According to PBEsol+D3(BJ), Ga2TeSSe (Cc) has a computed smallest direct gap of 1.646 eV. At the HSEsol level, KNa4CuO2Se (P4/mmm) (+1.5% uniaxial strain along [001]) shows a computed smallest direct gap of 2.768 eV. According to SCAN, CsRbNaAlH6 (F-43m) has a computed smallest direct gap of 3.191 eV. According to r2SCAN meta-GGA, Ga3Al3P4As2 (Pmm2) has a computed smallest direct gap of 1.711 eV. At the r2SCAN meta-GGA level, tin nitride (Sn3N4) (R-3m) shows a computed smallest direct gap of 0.354 eV. Experimentally, Sn3N4 (γ, spinel, Fd-3m) has a band gap of 1.55 eV. At the DD-r²SCANH level, NbOCl2Br (C2/m) (at 2 GPa) shows a computed smallest direct gap of 3.747 eV. At the r²SCAN+D3(BJ) level, C5P4 (R3c) shows a computed smallest direct gap of 2.845 eV. At the HSE06 hybrid DFT level, Pb3MgSe2Te2 (R3m) shows a computed smallest direct gap of 1.093 eV.